Simulation summary

When NiGe₄ [P3₁21] is calculated with r2SCAN, the ΔE_f is 0.11 eV/atom.
When CrRuO₄ [I4₁md] is calculated with LAK, the ΔE_f is -1.80 eV/atom.
We ran r2SCAN+U on Cu2Mg3O5 [C2/m] and found that its ΔE_f is -2.12 eV/atom.
When YMgCu₄ [F-43m] is calculated with revTPSS, the ΔE_f is -0.20 eV/atom.
We ran r2SCAN+rVV10 on Y₂ZnAs₂Se [I4/mmm] and found that its ΔE_f is -1.34 eV/atom.
When Mo₄N₃ [Imm2] is calculated with r2SCAN+rVV10, the ΔE_f is -0.32 eV/atom.
We ran r2SCAN+rVV10 on Sn₂WO₄ [R-3] (without spin polarization) and found that its ΔE_f is -1.58 eV/atom.
When Pb₃ZrO₅ [P-1] is calculated with r2SCAN+rVV10, the ΔE_f is -2.08 eV/atom.
We ran r2SCAN+rVV10 on VMoS₄F [P-1] and found that its ΔE_f is -1.28 eV/atom.
We ran HSE06 on ScOsO₄ [I4₁md] and found that its ΔE_f is -2.10 eV/atom.
When Y₇Ge [Fm-3m] is calculated with r2SCAN, the ΔE_f is -0.03 eV/atom.
We ran r2SCAN on Na₂SnTeO₆ [P2₁/c] and found that its ΔE_f is -1.64 eV/atom.
We ran r2SCAN on MgHf2Ta2C2 [P63/mmc] and found that its ΔE_f is -0.52 eV/atom.
When NiSnO₃ (nickel stannate) [Pmn2₁] is calculated with r2SCAN+U+rVV10, the ΔE_f is -1.64 eV/atom.
We ran r2SCAN+rVV10 on CuSc₂Te₂F₄ [I4mm] and found that its ΔE_f is -2.74 eV/atom.
When Ba₂CuCoN₂ [Cmcm] is calculated with r2SCAN, the ΔE_f is -0.50 eV/atom.
We ran r2SCAN on GaZr₃N₅ [P2/m] and found that its ΔE_f is -1.40 eV/atom.
When NiHfTe₄ [P2₁/m] is calculated with r2SCAN+rVV10, the ΔE_f is -0.50 eV/atom.
Experiment gives CaCO3 (calcite, R-3c) a formation enthalpy of -1206.9 kJ/mol. When CaCO₃ (calcium carbonate) [P6₃/mmc] is calculated with r2SCAN, the ΔE_f is -2.33 eV/atom.
When Mn₃AlB [Pm-3m] is calculated with SCAN, the ΔE_f is -0.12 eV/atom.
When TaMo₂C₂ [Pbcn] is calculated with r2SCAN, the ΔE_f is -0.32 eV/atom.
When Pd₂Au₃ [P4/mmm] is calculated with r2SCAN, the ΔE_f is -0.07 eV/atom.
When Ba₃B₂ [I4/mmm] is calculated with r2SCAN, the ΔE_f is -0.08 eV/atom.
When ZrV₂O₆ [C2/c] is calculated with r2SCAN+U, the ΔE_f is -2.90 eV/atom.
When LuZrO₃F [R-3m] is calculated with r2SCAN, the ΔE_f is -3.90 eV/atom.
We ran r2SCAN on Ag₃GaI₆ [C2] and found that its ΔE_f is -0.42 eV/atom.
We ran r2SCAN on Mg₄Ru₂O₉ [P-3c1] and found that its ΔE_f is -2.10 eV/atom.
We ran r2SCAN on Fe₆Al₂C [I4/mmm] and found that its ΔE_f is -0.06 eV/atom.
We ran r2SCAN+U on BiMn₂O₆ [P-31m] and found that its ΔE_f is -1.65 eV/atom.
When CuFeRu2O6 [C2/m] is calculated with r2SCAN+U, the ΔE_f is -1.00 eV/atom.
We ran r2SCAN on Mn₃Ni [P4/nmm] and found that its ΔE_f is -0.15 eV/atom.
When MgV6O15 [Cm] is calculated with r2SCAN, the ΔE_f is -2.56 eV/atom.